DFT results

[TASK on r²SCAN geometries] InAs (space group F-43m) doped with 5.6×10²⁰ cm⁻³ Ga occupying 3.12% of the In sublattice, neutral dopant repeated periodically, cell clamped at the dopant-free r2SCAN+rVV10 lattice, SO coupling ignored (remark: not checked against measurements): ΔE_V on doping (host-core aligned) = -0.007 eV, unfolded weight at the valence band edge E_v = 99 %, Ga share of the VB edge = 0.5 %, CBM energy of the doped crystal relative to the pristine CBM, after alignment at the host cores = -0.036 eV, Bloch character retained by the conduction band edge = 99 %, Ga character at the bottom of the conduction band = 2.5 %
[DFT (r2SCAN)] InP (space group F-43m) doped with 6.1×10²⁰ cm⁻³ N occupying 3.12% of the P sublattice, neutral dopant repeated periodically, cell clamped at the dopant-free r2SCAN+rVV10 lattice, SO coupling ignored (remark: not checked against measurements): ΔE_V on doping (host-core aligned) = -0.025 eV, unfolded weight at the valence band edge E_v = 97 %, N share of the VB edge = 1.5 %, CBM energy of the doped crystal relative to the pristine CBM, after alignment at the host cores = -0.399 eV, Bloch character retained by the conduction band edge = 72 %, N character at the bottom of the conduction band = 4.2 %
[LAK on r²SCAN geometries] InSb (space group F-43m) doped with 9.0×10²⁰ cm⁻³ Si occupying 6.25% of the In sublattice, neutral dopant repeated periodically, cell clamped at the dopant-free r2SCAN+rVV10 lattice, SO coupling ignored (remark: not checked against measurements): ΔE_V on doping (host-core aligned) = -0.090 eV, unfolded weight at the valence band edge E_v = 96 %, Si share of the VB edge = 0.5 %, CBM energy of the doped crystal relative to the pristine CBM, after alignment at the host cores = -0.265 eV, Bloch character retained by the conduction band edge = 91 %, Si character at the bottom of the conduction band = 4.4 %
[LAK on r²SCAN geometries] rutile GeO2 (P42/mnm) doped with Ta on 6.25% of the Ge sites (2.2×10²¹ cm⁻³), regularly spaced neutral dopants, constrained to the pristine r2SCAN cell, no SO coupling (remark: not checked against measurements): ΔE_V on doping (host-core aligned) = -0.037 eV, unfolded weight at the valence band edge E_v = 99 %, Ta share of the VB edge = 0.1 %, E_v(minority spin) − E_v(majority spin) = 0.000 eV